When Fe5Co3 in C2/m (-2.4% biaxial strain in the (001) plane) is calculated with PBEsol, the longest Fe–X distance (X = first-shell neighbor) is 2.449 Å and the ε_⊥ (normal to the (001) plane) is 2.008 %.